Q: What does LDA on r²SCAN+rVV10 geometries give for an Mg_Zn–Mg_Zn complex at the 180° (21$\bar{3}$0) DW in wurtzite-phase ZnO (an IDB* with a kink every 2½ cells, whose step moves those kinks, charge 0, defect at (0.333, 0.667, 0) and (-0.667, -0.333, 0) of the non-polar parent's cell, one defect per 89 Å² of wall) (remark: not checked against measurements)?
A: The overall barrier to wall passage through the defect, lower-barrier direction is 0.557 eV, the E$_a$ for domain-wall motion past the defect (overall, hard direction) is 0.558 eV and the domain-wall propagation barrier in the absence of the defect, at equal wall area is 0.524 eV.